First-principles data

HSE06 on r2SCAN geometries gives the recoil ejection of HfF from the surface of hydroxylated monoclinic HfO2(001), with 7.6 bridging OH per nm², then modified (OH replaced by F: 0.9 per nm²) (whole HfF group kicked away from the surface along its normal, ligands shared with neighbours included, 5 Hf-O and 1 F-Hf surface bonds, Hf 1.75 Å below the topmost atom, 1.06 nm² slab cell at 0 K) (remark: not checked against measurements) an energy to remove a neutral HfF fragment to infinity without any relaxation of 20.52 eV.
RPBE on r2SCAN geometries predicts that the recoil ejection of SiHF2 from the surface of Si(110), with one H on each top Si atom, then modified (added HF: 1.6 per nm²) (kick along the outward normal to the group SiHF2 as a whole, which has 1 Si-Si bond to the surface and whose Si lies 0.91 Å below the highest atom, 1.25 nm² cell at 0 K) (remark: the same calculation in r2SCAN missed its lab check on differences between elements' cohesive energies) has an energy to remove a neutral SiHF<sub>2</sub> fragment to infinity without any relaxation of 2.59 eV.